Simulation summary

With vdW-DF-cx, we obtain for AgAlTe2 (space group Pna2_1) a theoretical band gap of 1.3 eV. In the lab, AgAlTe2 (chalcopyrite, I-42d) shows a band gap of 2.27 eV (300 K).
With rev-vdW-DF2, we obtain for T-phase BiFeO3 (-1.5% [100] uniaxial strain) a magnetic moment of 0.0 μB/atom. When BiFeO3 (perovskite) is measured, the saturation moment per atom is 0.01 μB (in a saturating field, 5 K, weak ferromagnetism of canted antiferromagnet, epitaxial film, SQUID magnetometry).